Simulation summary

NaSn2Sb2 (space group C2/m); r²SCAN; B_0 29 GPa
Ca4WSb4O13 (space group #83); HSE06; computed direct band gap 2.51 eV
TiRe (space group Pm-3m); PBEsol; B_0 246 GPa
YFe11Si (space group #51); r²SCAN (remark: the magnetic order is undecided); maximum atomic magnetic moment μ_max 2.82 Bohr magnetons; J_s 1.93 T; Fermi-level spin polarization magnitude 53 %; lowest energy among non-FM spin configurations, referenced to FM 0.0 meV per magnetic atom
SnGeSi2 (space group #122), (105) surface plane; r²SCAN (remark: may be polar); surface energy 1.20 J/m2
LiCaSb (space group #216); r²SCAN+rVV10; total magnetic moment per atom 0.00 Bohr magnetons per atom
Co3Zn4 (space group #164), (0001) surface plane, slab: large; r²SCAN; ΔE_C* (r2SCAN) 5.10 eV; ΔE_O* (r2SCAN) 0.61 eV; r2SCAN-calculated ΔΔE_ads(C − O) 4.48 eV
KTaMoO6 (space group P2); HSE06; computed E_gap 3.30 eV
MgWN2 (space group #194); HSE06; computed E_gap 1.59 eV
KNa2SbSe3 (space group #198); r²SCAN+rVV10; computed E_gap 2.58 eV
CuInSe2 (space group #10); r²SCAN+rVV10; E_hull (compound itself excluded from the hull) 54 meV per atom
InAlN2 (space group #33); a search for surface states (r²SCAN) (remark: may differ on a face or cut of like energy); computed surface electronic gap from a semilocal exchange-correlation functional 1.36 eV